Computed values

NaLiRu2S6 in C2 was studied in vdW-DF2 (remark: doubtful: it includes the strain energy of another functional's geometry), where its ΔH_f equals -0.6 eV/atom.
Co7Pd in P-6m2 was studied in DFT-PBEsol, where its ΔH_f equals 0.0 eV/atom.
CdS2O7 in P-1 was studied in SevenNet-l3i5 (machine-learned potential), where its ΔH_f equals -1.3 eV/atom.
Within WC, CdAu2Ga in P63/mmc (remark: doubtful: it includes the strain energy of another functional's geometry) is found to have a ΔH_f of -0.2 eV/atom.